Pt8Nb3Zr in Immm, No. 71 by PBEsol -> B_0 247 GPa
Pt2MnHf in P4/mmm, No. 123 by SCAN+rVV10 -> E_form -1.06 eV/atom